First-principles data

| formula | case | method | result |
|---|---|---|---|
| transition state in the aqueous cleavage of the Ge-Ge bond of Ge(GeH3)2(OH)-GeH3 (a cluster model of germanium) by acid hydrolysis with H3O⁺ | 3 further explicit waters, etchant at 1 mol/L, direct path with no adduct; at this point: Ge-O forms, Ge-Ge breaks and H transfer | ωB97M-V/SMD//B3LYP-D4 | Wiberg bond index (WBI) for the Ge-Ge bond to the departing group 0.09; IAO charge on the central Ge atom 0.82 e; IAO partial charge of the leaving germanium atom -0.33 e; Wiberg bond index of the forming Ge–O bond 0.62 |
| first intermediate in the aqueous cleavage of the Ge-Ge bond of Ge(GeH3)(OH)2-GeH3 (a cluster model of germanium) by HF2⁻ | 1 further explicit water, etchant at 1 mol/L, associative path; at this point: adduct | ωB97M-V/SMD//B3LYP-D4 | Wiberg bond index (WBI) for the Ge-Ge bond to the departing group 0.93; IAO charge on the central Ge atom 0.96 e; IAO partial charge of the leaving germanium atom 0.25 e; Ge-F WBO (newly formed bond) 0.31 |